| formula | space group | case | method | remark | result |
|---|---|---|---|---|---|
| InGaZnO4 in a low-density amorphous state at 5.53 g/cm³ | - | O atom (of a hydroxyl; neighbours Zn at 2.05 Å (which has 5 O), In at 2.22 Å (6 O), In at 2.25 Å (6 O); H at 0.967 Å; 0.97 Å from the defect) at interstitial H (charge +1; as a hydroxyl; nearest metals Zn at 2.6 Å, In at 2.7 Å, In at 2.8 Å, Ga at 3.2 Å and Ga at 3.2 Å), 1 eV broadening, energy scale calibrated to ZnO's measured peak | r2SCAN with a full core hole | not checked against measurements; a learned potential made the glass; includes a lasting rearrangement of the glass | cross section at the 1st of 4 maxima in the O K-edge NEXAFS spectrum 1.21 Mb; oxygen K-edge photoabsorption cross section at peak 2 of 4 1.08 Mb; peak absorption cross section σ_peak at the oxygen K edge (3rd peak out of 4) 1.07 Mb; σ_peak (O K-edge, peak 4 of 4) 0.46 Mb |
| Ru thermal ALD on Ru(10-15) with Ru(TMM)(CO)3 as the precursor and HCOOH as the co-reactant | - | doses: 10 Pa for 2 s then 100 Pa for 10 s, with 5 s purges, tmm: trimethylenemethane | a mean-field microkinetic model on optB88-vdW//rev-vdW-DF2 (worse than guessing on published processes) | this model missed its lab check; every site acts as a step edge in the model; the precursor already loosens a ligand as it lands; the model has no sink for the precursor's carbon, so any that stays limits growth; self-limited growth, with solid C favoured; the cycles swing, perhaps falsely, and their mean is taken | net GPC (Ru, 300 °C) 0.41 atoms/nm² |
| the reaction cyclo[CH2CH2CH2CH2CH]* → cyclo[CH2CH2CH2CHCH]* + H* on Al/Cu-terminated θ-CuAl2(101) | - | - | harmonic transition-state theory on optB88-vdW//rev-vdW-DF2 | the same calculation in rev-vdW-DF2 missed its lab check on barriers | lg(k_fwd/s⁻¹) at 200 °C 2.1; lg(k_fwd/s⁻¹) at 300 °C 3.9; lg(k_fwd/s⁻¹) at 400 °C 5.2; log10(k_rev/s⁻¹) at 300 °C, per site at unit coverages 6.9 |
| S diffusion along the coincidence interface of Rh(111) with O-terminated α-quartz SiO2(0001) | - | matched at 13:4 surface cells, rotated by 13.9°, SiO2 strained by -1.5% and -1.5% | DFT-r2SCAN | this method missed its lab check; an idealized interface | migration energy of the S–vacancy pair on Rh sites along [-101] 2.36 eV; migration energy of the S–vacancy pair on Rh sites along [1-21] 2.36 eV; sulfur interstitial or interstitialcy migration barrier in the [-101] direction 0.94 eV; sulfur interstitial or interstitialcy migration barrier in the [1-21] direction 0.94 eV |
| clean monoclinic HfO2(001) surface | - | surface O atom (bonded to 2 Hf, and to Ti of the adsorbate; 0.3 Å below the adsorbate-free surface's top heavy atom) beside intact adsorbed TiCl4, coverage 0.95 per nm² | r2SCAN+rVV10 | the surface is metastable, as it has a lower form; at best metastable, as a reacted form is lower | minimum O–Hf bond length 2.28 Å; longest O–Hf bond length 2.41 Å; surface–adsorbate O–Ti bond length 1.75 Å |
| IrSi | Pnma | Hf on Ir's site, rich limits set by the pure elements or spontaneous vacancies, ignoring other compounds | RPBE on r2SCAN geometries | not checked against measurements | solution energy of Hf under Ir-rich conditions, relative to bulk Hf 0.33 eV; solution energy of Hf under Si-rich conditions, relative to bulk Hf -1.00 eV |
| CF2 on the fluorinated (111) surface of bixbyite Y2O3 carrying 9.3 F atoms per nm² | - | coverage 0.52 per nm², reacted: split into CF (on O and Y) and F (on Y), 1 C-F bond opened | HSE06-D3//r2SCAN+rVV10 | not checked against measurements; one of several forms of this termination; other products may be lower | energy of reactive adsorption from the gas phase, negative for exothermic adsorption -2.32 eV |
| amorphous In-Zn oxide (In:Zn = 2:1) | - | O atom (bonded to 2 In and 1 Zn at 1.93 to 2.14 Å), defect-free, quenched sample 3 | DFT-r2SCAN | such values missed their lab check; a learned potential made the glass | ¹⁷O quadrupolar coupling constant C_Q 4.95 MHz; asymmetry parameter η of the electric field gradient tensor 0.52 |
| thermal ALD of Rh on Rh(211) from Rh(MeCp)(chd), then NH3 | - | doses: 10 Pa for 2 s then 100 Pa for 10 s, with 5 s purges, chd: 1,3-cyclohexadiene | a mean-field microkinetic model on optB88-vdW//rev-vdW-DF2 (worse than guessing on published processes) | this model missed its lab check; every site acts as a step edge in the model; the precursor already loosens a ligand as it lands; the model has no sink for the precursor's carbon, so any that stays limits growth; unlimited, CVD-like growth from an endless supply of gas, with solid C favoured | net GPC (Rh, 400 °C) 130 atoms/nm² |
| a-In–Ga–Zn–O with cation ratio In:Ga:Zn = 1:4:1 | - | O atom (neighbours Ga at 1.86 Å (which has 4 O), Ga at 1.87 Å (4 O), In at 2.10 Å (4 O); 2.46 Å from the defect) at interstitial H (charge -1; as H on metal; nearest metals Ga at 1.8 Å, In at 1.9 Å, Ga at 2.8 Å, Ga at 3.0 Å and Zn at 3.2 Å) | HSE06 on r2SCAN geometries | such values missed their lab check; a learned potential made the glass; usually not the lowest form at this charge | ¹⁷O quadrupolar coupling constant C_Q 3.34 MHz; asymmetry parameter η of the electric field gradient tensor 0.34 |
| diamond (C) | - | substitutional Co impurity, charge -1, spin 1, about C3v symmetry | DD-PBE0 on HSE06 geometries | - | total net spin on carbon atoms 0.79 electrons; total net spin on cobalt atoms 1.21 electrons |
| gas-phase ligand exchange Sc(MeCp)3 + AlCl3 → Sc(MeCp)2Cl + Al(MeCp)Cl2 | - | - | transition-state theory with Eckart tunneling on r2SCAN-D4//ωB97X-D3(BJ) | not checked against measurements; in ωB97M-V at 300 °C it's limited by collisions, so only an upper bound; overstated, as the saddle lies below the reactants | log10 of the high-pressure-limit rate constant (cm³ molecule⁻¹ s⁻¹) at 100 °C -9.6; log10 of the high-pressure-limit rate constant (cm³ molecule⁻¹ s⁻¹) at 200 °C -9.6; log10 of the high-pressure-limit rate constant (cm³ molecule⁻¹ s⁻¹) at 300 °C -9.6; log10 of the high-pressure-limit rate constant (cm³ molecule⁻¹ s⁻¹) at 400 °C -9.6 |
| Si2CN4 | Aea2 | substitutional Br impurity at the N site, on the 8b site with 1 C neighbours at a mean 1.21 Å | DFT-r2SCAN | - | minimum Br–C interatomic distance in charge state +2 1.74 Å; Br displacement from the ideal lattice site, charge state +2 1.68 Å; minimum Br–Si interatomic distance in charge state 0 2.21 Å; Br displacement from the ideal lattice site, charge state 0 0.82 Å |
| initially bare Ag(111), after adsorbing 4.6 N per nm² | - | reaction NH3(g) → N(surface) + 3/2 H2(g), 0.86 nm² cell | r2SCAN+rVV10 | this method missed its lab check; a rebuilt layer, which a real surface needn't reach | average reaction energy from zero to this coverage 3.60 eV |
| a-In–Ga–Zn–O with cation ratio In:Ga:Zn = 3:1:1 | - | O atom (bonded to 3 In at 2.07 to 2.15 Å), defect-free, quenched sample 6 | DFT-r2SCAN | such values missed their lab check; a learned potential made the glass | ¹⁷O quadrupolar coupling constant C_Q 5.43 MHz; asymmetry parameter η of the electric field gradient tensor 0.50 |
| a-In–Ga–Zn–O with cation ratio In:Ga:Zn = 2:3:1 | - | O atom (bonded to 1 In and 2 Ga; 2.93 Å from the defect) at interstitial H (charge -1; as H on metal; nearest metals Ga at 1.5 Å, Ga at 2.4 Å, Ga at 2.8 Å, Ga at 3.1 Å and Ga at 3.3 Å) | DFT-r2SCAN | not checked against measurements; a learned potential made the glass; usually not the lowest form at this charge; includes a lasting rearrangement of the glass; without the cell's charged background, about 0.2 eV higher per unit of positive charge; with the core hole its sign may differ | initial-state contribution to the O 1s binding energy shift from the average over O atoms in the defect-free film -0.50 eV; initial-state O 1s core-level binding energy shift relative to the same atom in the defect-free structure 0.04 eV |